First-principles data

1. hydroxylated α-cristobalite SiO2(101) (single silanols, 4.9 OH/nm²), surface O atom (bonded to Si, and to Zr of the adsorbate; 0.4 Å below the adsorbate-free surface's top heavy atom) beside the adsorbed product of the step O-Zr(NMe2)3* + H2O → O-Zr(NMe2)2(OH)* + HNMe2 (earlier: Zr(NMe2)4 binds at O-H and loses NMe2 as HNMe2), surface coverage 0.61 nm⁻²: r²SCAN on r²SCAN+rVV10 geometries (remark: the product may have lower forms) Bader charge of O (ground state) -1.47 e, Bader charge of O (with the core hole, counting its charge) -0.84 e
2. gaseous Mo(CO)(PMe3), name: carbonyl(trimethylphosphine)molybdenum: PBE0-D3(BJ)//ωB97X-D3(BJ) electronic energy of the quintet relative to the triplet 0.20 eV
3. electron-impact fragmentation of FeCl2(CO)3 gas into the anion FeCl2(CO)2⁻ and the cation CO⁺: r²SCAN-D4//ωB97X-D3(BJ) (remark: not checked against measurements; a ground state's spin is unsure) thermochemical threshold energy at 0 K 10.95 eV
4. Th3P4-type trihafnium tetranitride: optB88-vdW//rev-vdW-DF2 (remark: not checked against measurements) harmonic free energy of formation at 200 °C (from solid Hf and N2 gas at 1 bar) -1.490 eV/atom, harmonic free energy of formation at 300 °C (from solid Hf and N2 gas at 1 bar) -1.436 eV/atom, harmonic free energy of formation at 400 °C (from solid Hf and N2 gas at 1 bar) -1.382 eV/atom
5. Ca and Hf co-doped wurtzite AlN (12.5% and 12.5% of cation sites, respectively), fully relaxed, single Al36Ca6Hf6N48 SQS, single domain: r²SCAN+rVV10 (remark: not checked against measurements) piezoelectric constant e33 1.94 C/m², piezoelectric constant e31 -0.66 C/m², piezoelectric constant e15 -0.29 C/m², piezoelectric constant e31,f of a clamped film -1.60 C/m²
6. amorphous In-Ga-Zn-O (In:Ga:Zn = 1:4:1), O atom (of a hydroxyl; neighbours Ga at 1.90 Å (which has 5 O), Ga at 2.00 Å (6 O); H at 0.963 Å; 0.96 Å from the defect) at interstitial H (charge -1; as a hydroxyl; nearest metals Ga at 2.4 Å, Ga at 2.4 Å, Ga at 2.5 Å, In at 2.7 Å and In at 2.9 Å): r²SCAN ΔSCF (remark: a learned potential made the glass; metals trap two of the electrons, and in HSE06 such forms are almost never as stable as charge +1; includes a lasting rearrangement of the glass; without the cell's charged background, about 0.2 eV higher per unit of positive charge) core-level O 1s binding-energy shift (relative to its element's mean in the defect-free film) 1.13 eV
7. the reaction SiF2CH3* → SiFCH3* + F* on Ni/Si-terminated NiSi(111): rev-vdW-DF2 (remark: this method missed its lab check) activation barrier from the adsorbed reactant 0.61 eV
8. bare Ru(0001) slab, tricarbonyl(trimethylenemethane)ruthenium adsorbed on a full inhibitor layer of butanal (bound by butanal → C4H7O* + ½ H2; 3.8 per nm²), less one molecule per cell,, 1.57 nm² surface unit cell: transition-state theory on r²SCAN+rVV10 (remark: not checked against measurements; with estimated vibrations) Arrhenius activation energy of molecular desorption (250 °C) 0.53 eV, log10 of the prefactor of molecular desorption in s⁻¹ (250 °C) 17.6, log10 of the rate constant of molecular desorption in s⁻¹ (150 °C) 11.2, log10 of the rate constant of molecular desorption in s⁻¹ (250 °C) 12.4
9. copper dialuminide (I4/mcm, No. 140), dissolved Sn, rich limits from the elemental reference phases or the onset of spontaneous vacancy formation, neglecting secondary compound phases: r2SCAN (remark: this method missed its lab check; this route is in doubt) equilibrium activation energy of diffusion by Al vacancies, from its most stable site (Cu-rich) 1.63 eV, equilibrium activation energy of diffusion by Al vacancies, from its most stable site (Al-rich) 1.87 eV
10. SiO2/GaN (polar faces), O atom (bonded to 1 H at 0.97 Å and 2 Si at 1.78 Å; 1.9 Å from the defect's centre; 2.8 Å into the amorphous SiO2 from the interface at the Ga face (0001) of GaN) at a Ga dangling bond (backed by three N) with added H (charge +2; 1.1 Å into the amorphous SiO2 from the interface at the Ga face (0001) of GaN) in a stack: PBEsol ΔSCF on HSE06 geometries (remark: atoms' shifts narrowly missed their lab check; one small model of the interface; the passivant doesn't stay bonded at the defect; a bond of the stack has broken; the defect has rebonded away from its first site) core-level O 1s binding-energy shift (relative to the mean line inside the amorphous SiO2 without the defect) 3.70 eV, initial-state part of the O 1s shift (relative to the mean line inside the amorphous SiO2 without the defect) 3.64 eV, final-state (screening) part of the O 1s shift (relative to the mean line inside the amorphous SiO2 without the defect) 0.06 eV
11. low-density amorphous InGaZnO4 (5.53 g/cm³), metal with a share of the trapped electrons at interstitial H (charge -1; with two electrons trapped on metals): LAK ΔSCF on r²SCAN geometries (remark: not checked against measurements; a learned potential made the glass; without the cell's charged background, about 0.2 eV higher per unit of positive charge; some sites may ionize in a larger cell; most sites include a lasting rearrangement of the glass; most sites are probably less stable than at charge +1) core-level Ga 2p binding-energy shift (relative to its element's mean in the defect-free film, mean over 7 sites where that is Ga) -0.30 eV, core-level Ga 2p binding-energy shift (relative to its element's mean in the defect-free film, lowest of 7 sites where that is Ga) -0.80 eV, core-level Ga 2p binding-energy shift (relative to its element's mean in the defect-free film, highest of 7 sites where that is Ga) 0.34 eV
12. HfO2 (Pca21), Al on Hf's site, charge 0, spin 1/2, about C1 symmetry, nucleus: O with 3 Hf at 2.02 to 2.10 Å, 2.8 Å from the atom with the most spin: DD-PBE0 on HSE06 geometries (remark: a lower, rearranged state exists; the electron may be partly the host's own) isotropic ¹⁷O hyperfine coupling a -3.10 MHz, axial ¹⁷O hyperfine coupling b (A∥ = a + 2b) -3.12 MHz, quadrupole coupling eQVzz/h of ¹⁷O -1.05 MHz, net spin on the atom (in its Voronoi cell) 0.016 electrons
13. gas-phase protolysis Ru(C2H5)Cp(CO)2 + CH3OH → Ru(CH3O)Cp(CO)2 + C2H6: transition-state theory with Eckart tunneling on PW6B95-D3(BJ)//ωB97X-D3(BJ) (remark: the same calculation in ωB97M-V missed its lab check on rates) log10 of the rate constant in cm³ molecule⁻¹ s⁻¹ (100 °C, high-pressure limit) -43.6, log10 of the rate constant in cm³ molecule⁻¹ s⁻¹ (200 °C, high-pressure limit) -37.5, log10 of the rate constant in cm³ molecule⁻¹ s⁻¹ (300 °C, high-pressure limit) -33.5, log10 of the rate constant in cm³ molecule⁻¹ s⁻¹ (400 °C, high-pressure limit) -30.7
14. O2 molecule at an interstitial site in amorphous InGaZnO with an In:Ga:Zn ratio of 1:2:1, mean over positions adjacent to cavities, electron chemical potential at the CBM, measured from O2 gas: HSE06 (remark: a learned potential made the glass; not checked against measurements, and a related check on crystals missed; without dispersion) formation energy (charge 0) 0.92 eV, formation energy (charge -1) 0.10 eV, formation energy (charge -2) -0.41 eV
15. La/Al co-doped HfO2 (6.25/6.25 cat.%, antipolar o-phase, Pbca) with 3.12% of its O sites vacant for charge balance, stress-free, Hf28La2Al2O62 SQS supercell, one configuration: r²SCAN+rVV10 (remark: not checked against measurements; the polar phase is strongly distorted) energy relative to the polar Pca21 phase -9.6 meV per formula unit
16. pair of neutral Li and Nb atoms in vacuum, state: lowest found, energy reference: free atoms: scalar-relativistic PBE0 (remark: not checked against measurements) interaction energy (0.35 Å apart) 780.3 eV, interaction energy (0.4 Å apart) 559.4 eV, interaction energy (0.45 Å apart) 406.9 eV, interaction energy (0.5 Å apart) 301.0 eV, interaction energy (0.6 Å apart) 173.5 eV, interaction energy (0.7 Å apart) 106.3 eV